| Crystal | System | Theory | Remark | Outward z-displacement of F at time 7.25 fs [Å] | Outward z-displacement of F at time 15.54 fs [Å] | Outward z-displacement of F at time 23.63 fs [Å] | Outward z-displacement of F at time 35.03 fs [Å] | Outward z-displacement of F at time 48.22 fs [Å] |
|---|---|---|---|---|---|---|---|---|
| pristine Mo(100) after an uptake of 1.3 F atoms nm⁻² | recoil ejection of F from the surface, 0.79 nm² slab at 0 K, outermost F with 2 bonds to substrate Mo, launched at 5.767 eV along the outward normal, single run | r²SCAN molecular dynamics | the fragment may still share charge with the slab where its flight was stopped | 0.54 | 1.07 | 1.51 | 2.04 | 2.58 |